DFT results

With r2SCAN+rVV10, we obtain for AlMe2Cl adsorbed on hydroxylated monoclinic ZrO2(001), with 7.5 bridging OH per nm² (coverage 0.93 per nm², intact) (remark: not checked against measurements; counts from the monomer, though the vapour can be largely dimers) an energy of adsorption, negative when adsorption is favorable of -2.22 eV.
Calculations on SiHCl3 adsorbed on the clean Mo(110) surface (molecular adsorbate, areal density 0.89 nm⁻²) with rev-vdW-DF2 (remark: the same calculation in r2SCAN+rVV10 missed its lab check; at best metastable, as a reacted form is lower in r2SCAN+rVV10) yield an energy of adsorption, negative when adsorption is favorable of -0.62 eV.
Calculations on Al(N(CH3)2)2F on Al-terminated Al3Ti(110) with r2SCAN+rVV10//rev-vdW-DF2 (remark: the same calculation in rev-vdW-DF2 missed its lab check) yield an E_ad (negative = bound) of -3.08 eV and a ΔE_form, energy zero set by solid Al and CH4, NH3, HF and H2 gases of -0.64 eV.
Calculations on RuCp2 adsorbed on fluorinated monoclinic HfO2(-111), with 18.3 F per nm² (molecular adsorbate, areal density 0.76 nm⁻²) with r2SCAN+rVV10 (remark: not checked against measurements; the surface is metastable, as it has a lower form) yield an energy of adsorption, negative when adsorption is favorable of -0.63 eV.